Simulation summary

| formula | space group | theory | formation enthalpy [eV/atom] |
|---|---|---|---|
| TlV$_{2}$Cl$_{6}$ | C2/m | r²SCAN+U+rVV10 | -1.46 |
| CaCd$_{2}$F$_{6}$ | P4$_{2}$/mnm | DFT (r2SCAN) | -3.02 |
| C2H8AuClN4S2 | C2/c | r²SCAN+rVV10 | -0.32 |
| Rb$_{3}$LaAc$_{2}$S$_{6}$ | C2/m | r²SCAN+rVV10 | -2.18 |
| Ti2VCl6 | C2/m | r²SCAN+U+rVV10 | -1.79 |
| BaCaBiBr | R-3m | r²SCAN+rVV10 | -1.65 |
| KMg$_{3}$In$_{2}$ | Immm | DFT (r2SCAN) | -0.14 |
| Nb2Pd3S8 | Pbam | DFT (r2SCAN) | -0.82 |